{"compound": "theta-Al2O3", "system": "Al-site vacancy adjacent to a N-for-O substitution, charge +3, spin 1/2, on the Al site with 4 O at a mean 1.77 Å and the O site with 3 Al at a mean 1.83 Å, about Cs symmetry, nucleus: O with 1 N at 1.32 Å and 1 Al at 1.89 Å, 1.32 Å from the atom with the most spin, mean of 2 alike", "method": "r2SCAN on HSE06 geometries", "remark": "in a test radical the isotropic part was over 25% off the all-electron value", "a_iso(¹⁷O) [MHz]": -33.5, "¹⁷O dipolar hyperfine coupling T (A∥ = a_iso + 2T) [MHz]": -32.3}
{"compound": "rutile SnO2", "space_group": "P42/mnm", "system": "Mn on Sn's site, charge -1, spin 2, about C2h symmetry, nucleus: O with 2 Sn at 2.00 to 2.01 Å and 1 Mn at 2.12 Å, 2.12 Å from the atom with the most spin, mean of 2 alike", "method": "DD-PBE0 on HSE06 geometries", "a_iso(¹⁷O) [MHz]": -13.2, "¹⁷O dipolar hyperfine coupling T (A∥ = a_iso + 2T) [MHz]": -1.60, "e²qQ/h for ¹⁷O [MHz]": 5.78, "Voronoi spin population of the atom [electrons]": 0.056}
{"compound": "monoclinic HfO2", "system": "Lu-for-Hf substitution adjacent to a C-for-O substitution, charge +2, spin 1/2, on the O site with 3 Hf at a mean 2.08 Å, about C1 symmetry, nucleus: O with 4 Hf at 2.12 to 2.28 Å, 2.56 Å from the atom with the most spin", "method": "PBEsol on HSE06 geometries", "a_iso(¹⁷O) [MHz]": -7.71, "¹⁷O dipolar hyperfine coupling T (A∥ = a_iso + 2T) [MHz]": -2.71, "e²qQ/h for ¹⁷O [MHz]": -1.03, "Voronoi spin population of the atom [electrons]": 0.022}
{"compound": "MgO", "space_group": "Fm-3m", "system": "N on O's site next to interstitial H, charge +1, spin 1/2, about Cs symmetry, nucleus: O with 6 Mg at 2.05 to 2.12 Å, 3.0 Å from the atom with the most spin, mean of 2 alike", "method": "hybrid DFT (HSE06)", "a_iso(¹⁷O) [MHz]": -0.41, "¹⁷O dipolar hyperfine coupling T (A∥ = a_iso + 2T) [MHz]": -2.14, "e²qQ/h for ¹⁷O [MHz]": -0.23, "nuclear quadrupole coupling asymmetry η": 0.70, "Voronoi spin population of the atom [electrons]": 0.010, "integrated p spin density inside the atomic PAW sphere [electrons]": 0.009}
{"compound": "baddeleyite (ZrO2)", "system": "Ag-for-Zr substitution, charge +2, spin 1/2, about C1 symmetry, nucleus: O with 3 Zr at 2.17 to 2.24 Å, with the most spin", "method": "PBEsol on HSE06 geometries", "remark": "a lower, rearranged state exists", "a_iso(¹⁷O) [MHz]": -22.8, "¹⁷O dipolar hyperfine coupling T (A∥ = a_iso + 2T) [MHz]": -82.4, "e²qQ/h for ¹⁷O [MHz]": -7.86, "Voronoi spin population of the atom [electrons]": 0.550}
{"compound": "HfZrO4", "space_group": "Pc", "system": "Ti on Hf's site next to interstitial H, polar orthorhombic phase, Hf and Zr in alternate (001) planes, charge -2, spin 1/2, about C1 symmetry, nucleus: O with 1 Hf at 2.02 Å, 1 Ti at 2.12 Å and 1 Zr at 2.13 Å, 2.12 Å from the atom with the most spin", "method": "PBEsol on HSE06 geometries", "a_iso(¹⁷O) [MHz]": 2.91, "¹⁷O dipolar hyperfine coupling T (A∥ = a_iso + 2T) [MHz]": -2.09, "e²qQ/h for ¹⁷O [MHz]": 1.48, "Voronoi spin population of the atom [electrons]": 0.018}
{"compound": "cubic Y2O3", "system": "Zr-for-Y substitution adjacent to a Hf-for-Y substitution, charge +1, spin 1/2, on the Y site with 6 O at a mean 2.28 Å and the Y site with 6 O at a mean 2.28 Å, about C1 symmetry, nucleus: O with 1 Zr at 2.26 Å and 3 Y at 2.28 to 2.36 Å, 2.26 Å from the atom with the most spin", "method": "hybrid DFT (HSE06)", "a_iso(¹⁷O) [MHz]": -13.0, "¹⁷O dipolar hyperfine coupling T (A∥ = a_iso + 2T) [MHz]": -1.47, "e²qQ/h for ¹⁷O [MHz]": -1.63, "nuclear quadrupole coupling asymmetry η": 0.36, "Voronoi spin population of the atom [electrons]": 0.014, "net s-electron spin within the atom's projector augmented-wave sphere [electrons]": 0.001}
{"compound": "zircon-type HfSiO4", "system": "P-for-Si substitution adjacent to a B-for-Si substitution, charge +1, spin 1/2, about Cs symmetry, nucleus: O with 1 B at 1.62 Å and 2 Hf at 2.32 to 2.36 Å, with the most spin", "method": "DD-PBE0 on HSE06 geometries", "a_iso(¹⁷O) [MHz]": -56.1, "¹⁷O dipolar hyperfine coupling T (A∥ = a_iso + 2T) [MHz]": -130, "e²qQ/h for ¹⁷O [MHz]": -13.8, "Voronoi spin population of the atom [electrons]": 0.877}